We ran r2SCAN on Ti2Sn3O10 (Cmm2) and found that its compression modulus is 218 GPa.
We ran PBEsol on Cu3Au7 (P4/mmm) and found that its compression modulus is 172 GPa.